Crystal & Symmetry & Functional & N(E) within ~0.2 eV of E$_{F}$ [states/eV per atom] \\
\hline
BiSe & P6$_{3}$mc & LDA & 0.679 \\
Hf$_{2}$N$_{5}$TiZr$_{2}$ & R-3m & PBE & 0.367 \\